DFT results

Formula & Space group & Theory & Result \\
\hline
Ca2MgPt2Sn3 & Cm & r2SCAN & unscreened Drude plasma frequency ħω_p 3.90 eV; lowest principal unscreened plasma frequency 3.45 eV; lowest volume plasmon energy Ep 12.88 eV; quasi-static Q_LSPR (−ε1/ε2) at 633 nm 0.04; solar absorptance of an opaque sample 45 %; luminous transmittance T_lum for a 10 nm thin film 27 % \\
ScHfC & Pmmn & r2SCAN & unscreened Drude plasma frequency ħω_p 3.38 eV; lowest principal unscreened plasma frequency 2.39 eV; lowest volume plasmon energy Ep 14.83 eV; solar absorptance of an opaque sample 52 %; luminous transmittance T_lum for a 10 nm thin film 41 %; spectral extent of optical hyperbolicity 0.00 eV \\
MgNiRhTi & F-43m & r2SCAN & unscreened Drude plasma frequency ħω_p 4.39 eV; lowest volume plasmon energy Ep 9.96 eV; solar absorptance of an opaque sample 44 %; luminous transmittance T_lum for a 10 nm thin film 25 %; average interband contribution to Im(ε) in the 800–2500 nm range 32 \\
CaRhPd & Imma & r2SCAN & unscreened Drude plasma frequency ħω_p 4.37 eV; lowest principal unscreened plasma frequency 3.73 eV; lowest volume plasmon energy Ep 9.04 eV; quasi-static Q_LSPR (−ε1/ε2) at 633 nm 0.62; solar absorptance of an opaque sample 34 %; luminous transmittance T_lum for a 10 nm thin film 28 % \\
CuMg11Sr & C2/m & r2SCAN & unscreened Drude plasma frequency ħω_p 4.82 eV; lowest principal unscreened plasma frequency 4.53 eV; lowest volume plasmon energy Ep 10.58 eV; quasi-static Q_LSPR (−ε1/ε2) at 633 nm 1.6; solar absorptance of an opaque sample 18 %; luminous transmittance T_lum for a 10 nm thin film 25 % \\
As3ScZr2 & C2/m & r2SCAN & unscreened Drude plasma frequency ħω_p 2.78 eV; lowest principal unscreened plasma frequency 2.32 eV; lowest volume plasmon energy Ep 18.30 eV; solar absorptance of an opaque sample 55 %; luminous transmittance T_lum for a 10 nm thin film 36 %; spectral extent of optical hyperbolicity 0.00 eV \\
N2PSnTi4 & P-6m2 & r2SCAN & unscreened Drude plasma frequency ħω_p 3.86 eV; lowest principal unscreened plasma frequency 2.32 eV; lowest volume plasmon energy Ep 16.64 eV; quasi-static Q_LSPR (−ε1/ε2) at 633 nm 0.08; solar absorptance of an opaque sample 43 %; luminous transmittance T_lum for a 10 nm thin film 24 % \\
Rh2B & Pnma & r2SCAN & unscreened Drude plasma frequency ħω_p 3.28 eV; lowest principal unscreened plasma frequency 2.96 eV; quasi-static Q_LSPR (−ε1/ε2) at 633 nm 0.24; solar absorptance of an opaque sample 36 %; luminous transmittance T_lum for a 10 nm thin film 18 %; average interband contribution to Im(ε) in the 800–2500 nm range 56 \\
CoGeLa3 & P21/m & r2SCAN & unscreened Drude plasma frequency ħω_p 2.52 eV; lowest principal unscreened plasma frequency 2.03 eV; lowest volume plasmon energy Ep 11.93 eV; solar absorptance of an opaque sample 46 %; luminous transmittance T_lum for a 10 nm thin film 21 %; spectral extent of optical hyperbolicity 0.00 eV \\
Cu4HfNi & F-43m & r2SCAN & unscreened Drude plasma frequency ħω_p 2.99 eV; lowest volume plasmon energy Ep 8.89 eV; quasi-static Q_LSPR (−ε1/ε2) at 633 nm 0.07; solar absorptance of an opaque sample 39 %; luminous transmittance T_lum for a 10 nm thin film 21 %; average interband contribution to Im(ε) in the 800–2500 nm range 42 \\
LiTmSn & P63mc & r2SCAN & unscreened Drude plasma frequency ħω_p 1.99 eV; lowest principal unscreened plasma frequency 1.79 eV; lowest volume plasmon energy Ep 13.58 eV; solar absorptance of an opaque sample 52 %; luminous transmittance T_lum for a 10 nm thin film 26 %; spectral extent of optical hyperbolicity 0.00 eV \\
Hf4NbRu5 & P4/mmm & r2SCAN & unscreened Drude plasma frequency ħω_p 3.72 eV; lowest principal unscreened plasma frequency 2.91 eV; lowest volume plasmon energy Ep 15.49 eV; solar absorptance of an opaque sample 45 %; luminous transmittance T_lum for a 10 nm thin film 19 %; spectral extent of optical hyperbolicity 0.00 eV \\
Al3IrSiSnY3 & P-6 & r2SCAN & unscreened Drude plasma frequency ħω_p 2.88 eV; lowest principal unscreened plasma frequency 2.73 eV; lowest volume plasmon energy Ep 15.09 eV; solar absorptance of an opaque sample 52 %; luminous transmittance T_lum for a 10 nm thin film 22 %; spectral extent of optical hyperbolicity 0.00 eV \\
Au8Cu3 & C2/m & r2SCAN & unscreened Drude plasma frequency ħω_p 7.95 eV; lowest principal unscreened plasma frequency 7.41 eV; quasi-static Q_LSPR (−ε1/ε2) at 633 nm 1.3; solar absorptance of an opaque sample 22 %; luminous transmittance T_lum for a 10 nm thin film 44 %; spectral extent of optical hyperbolicity 0.00 eV \\
B2 GaNi & Pm-3m & r2SCAN & unscreened Drude plasma frequency ħω_p 7.40 eV; lowest volume plasmon energy Ep 17.96 eV; solar absorptance of an opaque sample 39 %; luminous transmittance T_lum for a 10 nm thin film 34 %; average interband contribution to Im(ε) in the 800–2500 nm range 1.9 \\
LaNi4Zn2 & I4/mmm & r2SCAN & unscreened Drude plasma frequency ħω_p 3.79 eV; lowest principal unscreened plasma frequency 2.86 eV; lowest volume plasmon energy Ep 13.32 eV; quasi-static Q_LSPR (−ε1/ε2) at 633 nm 0.36; solar absorptance of an opaque sample 36 %; luminous transmittance T_lum for a 10 nm thin film 22 % \\